DFT results

## tetragonal Cs2InF5 (space group P4/mmm, tetragonal), ε_biax = -1.5% in the (001) plane
HSE06 results
computed smallest direct gap: 7.055 eV

## rhombohedral LaTlSe2 (space group R-3m, rhombohedral)
optB88-vdW results
computed band gap: 1.51 eV

## half-Heusler LiInSn (space group F-43m, cubic)
MACE-MPA-0 (machine-learned potential) results
bulk modulus: 31 GPa

## MnB2 (space group Pmmn)
RPA@PBEsol results
remark: doubtful: it includes the strain energy of another functional's geometry
formation energy: -0.30 eV per atom
experimental value: MnB2 (P6/mmm): formation enthalpy -94.14 kJ/mol (298 K)

## rhombohedral NiGaSi2O6 (space group R3, rhombohedral), 50% unlike-species pairs, R3 ordering
vdW-DF2 results
remark: doubtful: it includes the strain energy of another functional's geometry
formation energy: -1.94 eV per atom

## MgAg2GeTe4 (space group C2)
HSE06 results
energy relative to the I-42m order: -12.49 meV/atom

## La4Zn3 (space group R-3)
PET-MAD-S 1.6 (machine-learned potential) results
bulk modulus: 39 GPa

## monoclinic Sr2CuAuO4 (space group C2/m, monoclinic)
MS2 results
computed smallest direct gap: 1.724 eV